Computed values

zinc-blende GaAs, Pt(Ga), ground-state structure at each charge state q by r²SCAN (remark: the spin is unsure) → (+/0) defect level above the top of the valence band 0.11 eV, dε(+1/0)/dP, referenced to the VBM 3 meV/GPa, pressure coefficient of the energy separation from the (+1/0) level up to the CBM 108 meV/GPa
indium zinc oxide (amorphous, 1 In per 3 Zn), Zn atom (neighbours O at 2.04, 2.07, 2.09, 2.12 and 2.12 Å; nearest metal Zn at 2.99 Å), defect-free, melt-quenched sample 7 by LAK ΔSCF on r2SCAN geometries (remark: not checked against measurements; a learned potential made the glass) → Zn 2p core-level binding energy shift relative to the Zn average in the defect-free film -0.02 eV
the reaction AlH2(dmap)* → AlH(dmap)* + H* on Al-terminated NiAl(100), dmap: 1-dimethylamino-2-propoxide by harmonic transition-state theory on optB88-vdW//rev-vdW-DF2 (remark: the same calculation in rev-vdW-DF2 missed its lab check on barriers) → log10 of the forward rate constant in s⁻¹ at 200 °C 8.2, log10 of the forward rate constant in s⁻¹ at 300 °C 9.1, log10 of the forward rate constant in s⁻¹ at 400 °C 9.7, log10(k_rev/s⁻¹) at 300 °C, per site at unit coverages 9.4, log10 of the reaction probability per gas-surface collision at 300 °C 0.0
interstitial H near the interface of nitrided SiO2 on the polar faces of 4H-SiC, 4.7 Å into the 4H-SiC from interface 2, the C face, (000-1), of 4H-SiC against nitrided SiO2, bonded to 1 C at charge +1, bonded to 4 Si at charge -1 by TASK (remark: one site in one model; shallow levels aren't counted; its depth differs with its charge) → equilibrium charge state for E_F = E_VBM of 4H-SiC 1 e, lowest-formation-energy charge state at the 4H-SiC conduction band minimum -1 e
hydroxylated m-HfO2(001) [7.6 bridging OH nm⁻²], etch step *Hf + *OH + HF(g) + HF(g) → *Hf-F + HF(g) + H2O(g) (HF turning OH into H2O, with a second HF as the proton's relay), 1.06 nm² slab cell by r2SCAN+rVV10 (remark: not checked against measurements; a better way to the gas may need less) → energy change on desorption of both gaseous products 2.05 eV
amorphous In-Zn oxide (In:Zn = 1:1), O atom (bonded to 3 In and 1 Zn at 1.99 to 2.20 Å), defect-free, quenched sample 5 by HSE06 on r2SCAN geometries (remark: such values missed their lab check; a learned potential made the glass; the sign means little, as η is near 1) → electric quadrupole coupling constant C_Q of the O-17 nucleus 1.63 MHz
SiH2I2* → SiHI2* + H* on NiSi(111) (Ni/Si-terminated) with 1.9 nm⁻² of preadsorbed N,N'-dimethylacetamidinate, 1.54 nm² cell, Me-amd: N,N'-dimethylacetamidinate by harmonic transition-state theory on rev-vdW-DF2 (remark: this method missed its lab check on clean surfaces' barriers; a pose with a barely broken bond is lower; an adsorbed state may be short-lived; it may split as it lands; the layer rearranges into a higher form than its reference, and a lower one may exist; the search may have missed a lower arrangement of the layer; getting through the layer probably has a higher barrier; only an estimate, as no saddle converged) → log10 of the forward rate constant in s⁻¹ at 200 °C 11.5, log10 of the forward rate constant in s⁻¹ at 300 °C 11.8, log10 of the forward rate constant in s⁻¹ at 400 °C 12.0
β-Si3N4(10-10) with 4.5 NH2 and 4.5 NH per nm², band of the symmetric C-H stretch of CH3 bonded to N (the lower in wavenumber of 2 such; one mode per cell) at the reacting site after the step N-H* + Hf(NMe2)4 → N-Hf(NMe2)3* + HNMe2, 1.3 nm² cell by PBEsol (remark: not checked against measurements; the product may have lower forms; rough, from few k-points) → I_IR per cell (in-plane, x + y) 380 km/mol